{"formula": "CH3C(O)2CHC(CH2)O/Ir(100)", "xc": "rev-vdW-DF2", "remark": "this method missed its lab check", "ΔE_form with CH4, H2O and H2 gases as the energy reference [eV]": 4.17}
{"formula": "bare a-HfO2", "case": "etch step *HfF + HF(g) → *HfF-F + H (on 1 O), where F is shared with Hf (HF splitting its H-F bond; once the site has reacted with 1 HF), simulation cell with a 1.19 nm² cross-section parallel to the surface", "xc": "r2SCAN+rVV10", "remark": "not checked against measurements; one patch of a glass that a learned potential made", "E(TS) − E(adsorbed state) [eV]": 0.35, "TS energy relative to separated reactants [eV]": -0.26, "transition-state energy relative to the final state, ETS − EFS [eV]": 0.29}
{"formula": "Si(111) with one F bonded to every outermost Si atom", "case": "etch step (*Si)3SiF + NF3(g) → (*Si)2SiF2 + *Si(NF2) (NF3 breaking the Si-Si back bond), simulation cell with a 1.15 nm² cross-section parallel to the surface", "xc": "HSE06-D3(BJ)//r2SCAN+rVV10 with a ωB97M-V cluster correction", "remark": "not checked against measurements", "adsorption energy of the unreacted molecule (negative = exothermic) [eV]": -0.12}
{"formula": "clean, symmetrically dimerized (2×1) diamond(100) surface", "case": "Cl atom (bonded to Hf; Cl-Hf 2.31 Å; one of 2 alike) of intact adsorbed HfCl4, adsorbed at an areal density of 0.99/nm²", "xc": "r2SCAN+rVV10", "remark": "a lower magnetic state wasn't used", "height relative to the topmost heavy atom of the surface before adsorption [Å]": 2.6}
{"formula": "aluminium nitride", "case": "Be–Si defect pair (Be_Al–Si_Al), charge +1, spin 1/2, about Cs symmetry, nucleus: Be with 3 N at 1.70 to 1.78 Å, part of the defect, 2.59 Å from the atom with the most spin", "xc": "HSE", "⁹Be hyperfine eigenvalue with the smallest magnitude [MHz]": 0.35, "intermediate-magnitude principal ⁹Be hyperfine value [MHz]": 2.18, "principal hyperfine value of Be-9, largest in magnitude [MHz]": 2.29}
{"formula": "In-Ga-Zn oxide (amorphous, 2:1:3 metal atomic ratio)", "case": "O atom (neighbours Ga at 1.82 Å (which has 4 O), Zn at 1.99 Å (4 O), Zn at 2.04 Å (5 O), Zn at 2.23 Å (5 O)), non-defective cell, melt-quench realization 5, spectrum broadened by 1 eV, photon energies calibrated using the experimental ZnO peak", "xc": "r2SCAN with a full core hole", "remark": "such values missed their lab check; a learned potential made the glass", "photon energy at which the O K-edge absorption cross section first reaches 0.25 Mb [eV]": 532.48, "spectral centroid Ec of the oxygen K-edge absorption in the range 528 to 548 eV [eV]": 538.44, "O K-edge XAS peak position (1st of 3 peaks) [eV]": 535.0, "O K-edge absorption peak energy (2nd of 3 peaks) [eV]": 537.2, "O K-edge absorption peak energy (3rd of 3 peaks) [eV]": 544.9}
{"formula": "α-quartz SiO2", "sg": "P3221", "case": "Al on Si's site next to interstitial Cu, charge 0, atom: Al with 4 O at 1.70 to 1.78 Å, part of the defect", "xc": "HSE06 ΔSCF on r2SCAN geometries", "remark": "such values missed their lab check, which had only other elements", "Al 2p core-level shift with respect to Al_Si in the -1 charge state [eV]": 1.45}
{"formula": "gaseous RuOCl", "case": "name: chlorooxoruthenium", "xc": "binary-encounter-Bethe (BEB) theory on G0W0 levels//ωB97X-D3(BJ)", "remark": "not checked against measurements; a ground state's spin is unsure", "σ_max (total electron-impact ionization) [Å²]": 10.6, "electron energy at the ionization cross section maximum [eV]": 78}
{"formula": "polar Pca2₁ Hf0.5Zr0.5O2 containing Sr on 3.12% of cation sites together with compensating O-site vacancies on 1.56% of O sites", "case": "on a (001) polar-phase template at -3% epitaxial strain, in its own energetically favored orientation, one Zr16Hf15SrO63 quasirandom configuration", "xc": "r²SCAN", "remark": "not checked against measurements", "energy difference from the polar Pca2_1 film, E − E_film(Pca2_1) [meV per formula unit]": -59.6}
{"formula": "amorphous In-Ga oxide (In:Ga = 2:1)", "case": "O atom (neighbours In at 2.05 Å (which has 6 O), In at 2.12 Å (6 O), In at 2.17 Å (6 O), In at 2.65 Å (5 O); 2.75 Å from the defect) at an O vacancy (charge 0; the missing O was bonded to 2 In and 1 Ga; nearest metals In at 1.6 Å, Ga at 1.7 Å, In at 2.6 Å, In at 3.3 Å and In at 3.6 Å)", "xc": "r2SCAN with a full core hole", "remark": "such values missed their lab check; a learned potential made the glass", "shift in the O K-edge absorption threshold with respect to the same atom without the defect [eV]": -0.39, "O K-edge XAS spectral centroid relative to that of the same atom in the absence of the defect [eV]": -0.01}
{"formula": "InGaZnO4:V (R3m, 11.1% substitution on the In site, [V] = 1.4×10²¹ cm⁻³)", "case": "Ga and Zn ordered into separate layers, periodic C1h impurity centers in the neutral charge state, lattice vectors from r2SCAN before doping, SOC off", "xc": "r²SCAN", "remark": "not checked against measurements; another form is close in energy, and other methods may prefer it; the relaxation didn't fully converge; other states lie between the host-like edges", "calculated change in Eg with doping (host-like valence edge to host-like conduction edge) [eV]": 0.112}
{"formula": "In-Ga-Zn oxide (amorphous, 1:3:2 metal atomic ratio)", "case": "O atom (bonded to 2 Ga and 1 Zn at 1.82 to 2.00 Å), no defects, quench #8", "xc": "r2SCAN with semicore states", "remark": "such values missed their lab check; a learned potential made the glass", "¹⁷O quadrupole coupling constant (C_Q) [MHz]": 5.58}